[rev-vdW-DF2] Br in place of one Si atom 0.4 Å below the Si-terminated NbSi2(10-12) surface, Br relaxes off the site: height of Br above the clean surface's top atoms = 0.61 Å, displacement of Br from the lattice site = 1.60 Å, distance from Br to the nearest Nb = 2.63 Å, Bader charge of Br = -0.56 e, largest displacement of a host atom = 0.10 Å
[rev-vdW-DF2] Br_Si in IrSi(011) (Si-terminated, top-plane site), axes b < a < c, Br relaxes off the site: height of Br above the clean surface's top atoms = 1.15 Å, displacement of Br from the lattice site = 1.87 Å, distance from Br to the nearest Ir = 2.52 Å, Bader charge of Br = -0.26 e, largest displacement of a host atom = 0.30 Å
[rev-vdW-DF2] Br in place of one N atom 4.3 Å below the TiN(100) surface: height of Br above the clean surface's top atoms = -4.15 Å, displacement of Br from the lattice site = 0.15 Å, distance from Br to the nearest Ti = 2.37 Å, Bader charge of Br = -0.70 e, largest displacement of a host atom = 0.47 Å
[rev-vdW-DF2] Br in place of one Si atom in the top plane of the Si-terminated C54-TiSi2(111) surface, axes a < b < c, Br relaxes off the site (remark: the clean surface is partly reconstructed): height of Br above the clean surface's top atoms = 0.65 Å, displacement of Br from the lattice site = 1.11 Å, distance from Br to the nearest Ti = 2.75 Å, distance from Br to the nearest Si = 3.13 Å, Bader charge of Br = -0.61 e, largest displacement of a host atom = 0.22 Å